Computed values

| crystal | system | functional | remark | passivation reaction energy (negative if exothermic) exchanging atoms with orthorhombic S8 (Fermi level at mid-gap of amorphous InGaZnO4) [eV] | E_pass for H2S passivation with H2 evolution, negative if exothermic, EF = midgap of amorphous InGaZnO4 [eV] |
|---|---|---|---|---|---|
| an O vacancy with added S near the interface of amorphous SiO2 on amorphous InGaZnO4 (model 2) | 0.5 Å into the amorphous InGaZnO4 from interface 1 | HISS | one site in one model; includes a wider rearrangement of the stack; a lower structure may be missing; not checked against measurements | 0.53 | 1.02 |
| an O vacancy with added S near the interface of amorphous Al2O3 on amorphous InGaZnO4 | 2.4 Å into the amorphous InGaZnO4 from interface 1 | HISS | one site in one model; a nearby site is lower; a lower state of another sort isn't counted; a lower structure may be missing; includes a wider rearrangement of the stack; not checked against measurements | -1.35 | -0.85 |